DFT-r2SCAN predicts that Zn₅Ni₆Ta [Cmmm] has an interband contribution to ε_2 at 0.5 eV of 45, an interband contribution to ε_2 at 0.75 eV of 33, an interband contribution to ε_2 at 1 eV of 33, an interband contribution to ε_2 at 1.25 eV of 32, an interband contribution to ε_2 at 1.5 eV of 36 and an interband contribution to ε_2 at 2 eV of 31.
DFT-r2SCAN predicts that YLa₂S₃ [I4/mmm] has an interband contribution to ε_2 at 3 eV of 2.0 and an interband contribution to ε_2 at 5 eV of 4.3.